Computed values

When interstitial Y in a-SiCN:H with 21 at.% H (charge +3, Fermi level at mid-gap, mean over cells' lowest sites) is calculated with HSE06 on r2SCAN geometries (remark: not checked against measurements; the glass is a bond-switching model; the guest binds to a flaw of the glass in some cells; the glass settled further in some cells), the insertion energy relative to an isolated Y atom is -4.55 eV. We ran HISS on a near-interface hydrogen interstitial in Al2O3/4H-SiC(0001) (3.8 Å into the amorphous Al2O3 from interface 2, the C face, (000-1), of 4H-SiC against Al2O3, bonded to 2 O at charge +1, bonded to 1 O at charge -1) (remark: one site in one model; shallow levels aren't counted; includes a wider rearrangement of the stack; involves a charge that breaks a bond of the interface's own; the H stays a proton, with its electrons on the stack's own atoms) and found that its favoured charge state with the Fermi energy at the 4H-SiC VBM is 1 e and its stable charge state for EF at the 4H-SiC conduction band minimum is -1 e. When La migration by the vacancy mechanism in AuAl2 in Fm-3m (on Al's site, paired with a vacancy of Al) is calculated with optB86b-vdW on r2SCAN geometries (remark: the same calculation in r2SCAN missed its lab check; an upper bound), the Ea for diffusion at constant cv is -0.53 eV. When an additional Co atom in BPSG containing three B and two P atoms for every 14 Si atoms (Fermi level at mid-gap) is calculated with r2SCAN+rVV10 on r2SCAN geometries (remark: not checked against measurements; the glass is a bond-switching model), the minimum-energy charge state q is 1 e. We ran PBEsol ΔSCF on r2SCAN+rVV10 geometries on a surface N atom (bonded to 2 H and Si, and to Ga of the adsorbate; donating an H bond to N; 0.1 Å below the adsorbate-free surface's top heavy atom) beside intact adsorbed GaEt3 on Si(100)-(2×1):H,NH2 with one of each on every dimer and all NH2 along the same edge of the row (coverage 0.85 per nm²) (remark: its lab check passed, but had no case like this) and found that its N 1s core-level binding energy (CLBE, from the surface's pre-adsorption vacuum level, aligned to one measured peak) is 402.89 eV. We ran DFT-r2SCAN on a pair made of a Cd-for-Ga substitution and a missing N atom (Cd_{Ga}–v_{N}) in gallium nitride (GaN) (charge 0) (remark: the vacancy's electrons may be shared out unevenly) and found that its average partial charge from Bader analysis of 2 nitrogen atoms 3.6 Å away from the defect center is -1.60 e and its average partial charge from Bader analysis of 2 nitrogen atoms 3.8 Å away from the defect center is -1.60 e. When a bilayer of α-In2Se3-type Ga2Te3 (fourfold side down) in AbBcA AbBcA stacking (sites lettered from the bottom, anions in capitals) is calculated with rev-vdW-DF2 (remark: not checked against measurements; rough, as the gap is nearly or fully closed; a layer's own planes slip at some shifts, so it may keep its form only by symmetry; sensitive to the choice of valence shells), the ΔE vs. AbBcA BcCaB stacking is 121.40 meV per unit cell and the vertical distance between the nearest atomic planes of adjacent layers is 4.122 angstrom. When Zn and Hf co-doped wurtzite AlN (8.33% and 8.33% of cation sites, respectively) ((0001) film at +2% biaxial strain, one quasi-random Al40Zn4Hf4N48 cell, uniform polarization reversal through the layered hexagonal structure) is calculated with HSE06 on r2SCAN+rVV10 geometries, the calculated band gap (at the transition state) is 3.33 eV.